formula	system	functional	alloy formation energy referenced to the corresponding ZrSe$_2$ and ZrTe$_2$ sheets [meV per atom]
Zr$_2$TeSe$_3$	2D slab	MACE-MPA-0 (machine-learned potential)	0.506